Within DD-PBE0 on HSE06 geometries, Ag_{Ga} in GaAs (charge -1, spin 1/2, about C1 symmetry, nucleus: As with 3 Ga at 2.40 to 2.43 Å and 1 Ag at 2.51 Å, 4.09 Å from the atom with the most spin) (remark: sensitive to the k-mesh; the isotropic part lacks core polarization) is found to have an isotropic ⁷⁵As hyperfine coupling a of 17.2 MHz and an axial ⁷⁵As hyperfine coupling b (A∥ = a + 2b) of 19.4 MHz.